DFT results

| Compound | Symmetry | System | Method | Remark | E$_{m}$ (Cu_i, lowest-barrier path, HSE06) [eV] |
|---|---|---|---|---|---|
| lutetium disilicate | Fd$\bar{3}$m, #227 | ion: Cu, by: interstitial, directions: 1 | a search for hops corrected in HSE06 (with a learned potential, which alone relaxed some or all structures) | - | 2.08 |
| Cs3Ba(PO4)Te | Pmc21 | ion: Cu, by: interstitial, directions: 1 | HSE06 (on a learned potential's structures, which DFT didn't relax again where its forces were small, with any size correction from that potential's own relaxations, and in HSE06's lattice) | here with no correction for the supercell's size | 0.76 |